cubic MoRe [Pm-3m]; DFT-PBE; ΔE<sub>f</sub>: 0.10 eV/atom